Compound; Space group; Functional; Result
Y3CoSi3; C2/m; r²SCAN; largest spin moment within a sphere 1.09 μB
MnRh2Pt8; C2/m; r²SCAN; largest spin moment within a sphere 4.04 μB
MgZn2Ti3O8; C2/m; r2SCAN+U; "largest spin moment within a sphere 0.61 μB; best other order less best altermagnet -19 meV per magnetic atom"
Ta2MnAl3; R-3m; r²SCAN; largest spin moment within a sphere 2.91 μB
FrKMnCl4; P21/m; r2SCAN+U+rVV10; largest spin moment within a sphere 4.27 μB
Ni3Sn-type Ni3In; -; r²SCAN; largest spin moment within a sphere 0.43 μB
glaserite-type Rb3NaRu2O8; -; r²SCAN; largest spin moment within a sphere 0.78 μB
SrFeOSe; Pnma; r²SCAN; "largest spin moment within a sphere 3.04 μB; best other order less best altermagnet -2.0 meV per magnetic atom"
MgMnRu2C; P4/mmm; r²SCAN; largest spin moment within a sphere 2.94 μB
Sc3Fe2RhGe3; Amm2; r²SCAN; "largest spin moment within a sphere 2.48 μB; best other order less best altermagnet -3.9 meV per magnetic atom"
Ni2Pd3Cu4; C2/m; r²SCAN; largest spin moment within a sphere 0.75 μB
GdCu2InO4; P-3m1; r²SCAN; largest spin moment within a sphere 6.84 μB
Hf4CoGa; P4/mcc; r²SCAN; largest spin moment within a sphere 0.16 μB
Nb2Co3Ir3; Pm; r²SCAN; largest spin moment within a sphere 1.55 μB
MnPdPtAl; F-43m; r²SCAN; largest spin moment within a sphere 4.06 μB
V12Zn3Ga; Pmmm; r²SCAN; largest spin moment within a sphere 1.31 μB
MoCr2Pd9; P4/mmm; r²SCAN; largest spin moment within a sphere 3.46 μB
MnTi(PO4)2; P21/m; r2SCAN+U; largest spin moment within a sphere 4.13 μB
RbCrSnS4; Pm; r2SCAN+rVV10; largest spin moment within a sphere 2.76 μB
gadolinium tritelluride; Cmcm; r2SCAN+rVV10; largest spin moment within a sphere 7.07 μB
Fe2CrO5; Cmcm; r2SCAN+U; "largest spin moment within a sphere 3.88 μB; best other order less best altermagnet -71 meV per magnetic atom"
Mg2WMoO6; P1; r2SCAN+U; largest spin moment within a sphere 1.72 μB
TlSrMnCl6; P-3; r2SCAN+U+rVV10; largest spin moment within a sphere 4.36 μB
K2AuPuO6; I4/mmm; r2SCAN+U; largest spin moment within a sphere 1.02 μB